Simulation summary

[DD-PBE0] substitutional chlorine impurity (Cl_O) in amorphous In-Ga-Zn-O of composition In:Ga:Zn = 1:2:1, O site with Ga–O = 1.86 Å and In–O = 2.06, 2.16 Å before defect formation, E_F = E_CBM, chemical potentials from ½Cl2 and ½O2 (remark: a learned potential made the glass; not checked against measurements; one site in one model; may include the glass's own relaxation; the ion has left its site, so it's more like an interstitial near a neutral vacancy): E_f (q = -1) = 1.94 eV
[r2SCAN-D4//ωB97X-D3(BJ)] dissociation of PbO2 into PbO and O in the gas phase (remark: not checked against measurements): bond dissociation energy at 0 K = 1.89 eV
[transition-state theory on ωB97M-V//r2SCAN+rVV10] methylated amorphous SiO2 (a model of SiOCH), with 2.8 Si-CH3 and 1.4 OH per nm², reaction O-H* + Ru(EtCp)(NC4H4) → O-Ru(EtCp)* + pyrrole (Ru(EtCp)(NC4H4) = (ethylcyclopentadienyl)(pyrrolyl)ruthenium) at a full inhibitor layer of bis(dimethylamino)dimethylsilane (bound by SiMe2(NMe2)2 + H* → SiC4H12N* + C2H7N; 0.7 per nm²), 1.45 nm² cell, gas at 10 Pa (remark: not checked against measurements; from a constrained structure, not a true saddle; one patch of a glass that a learned potential made; the slab may have a lower form; the true top may be higher; with estimated vibrations): Arrhenius activation energy of the reaction from the adsorbed state at 250 °C = 1.23 eV, log10 k_fwd (k_fwd in s⁻¹, adsorbed reactant) at 250 °C = 0.0, decadic logarithm of the reaction probability per incident molecule at 250 °C = -13.9
[CCSD(T)//ωB97X-D3(BJ)] gas-phase dissociative electron attachment e⁻ + LaCl2(NMe2) → LaCl2 + NMe2⁻ (remark: not checked against measurements): thermochemical threshold at 0 K = 3.30 eV
[RPBE//rev-vdW-DF2] the reaction RhH(PF3)* → RhH* + PF3* on Rh(111) (remark: a ligand is bound by another atom than usual): energy barrier for the surface reaction from the adsorbed initial state = 0.15 eV
[HSE06-D3(BJ)//r2SCAN+rVV10] H-terminated Si(001)-(2×1), neutral N atom on Si's site, slab area 2.36 nm² per cell (remark: includes a rearrangement of the surface; its electronic state is in doubt; its k-points omit Γ, so the gap may be too wide): calculated gap of the thin slab with its surface states (with N in the top atomic layer) = 0.37 eV, highest occupied level of the slab (with N in the top atomic layer, relative to vacuum) = -3.78 eV, lowest unoccupied level of the slab (with N in the top atomic layer, relative to vacuum) = -3.41 eV
[r2SCAN-D4/SMD//B3LYP-D4 with no outer waters] aqueous conversion of [Fe(C3H11N2)(OH)(H2O)4]³⁺ (octahedral, sextet, ligand bound by 1 amine N, protonated at amine N) to [Fe(C3H11N2)(OH)(H2O)3]³⁺ (trigonal bipyramidal, sextet, ligand bound by 1 amine N, protonated at amine N), balanced by liquid water; ligand, in any protonation state: 1,3-diaminopropane (remark: not checked against measurements): standard Gibbs free energy change at 25 °C = 26.9 kJ mol⁻¹
[HSE] zinc telluride (ZnTe) (F-43m), Sb_Zn defect (remark: spin-orbit coupling matters here, and is left out; a charge may not be stable): ε(2+/+) − E_v = 0.09 eV, E_c − ε(2+/+) = 2.23 eV, ε(-/2-) − E_v = 2.24 eV, E_c − ε(-/2-) = 0.09 eV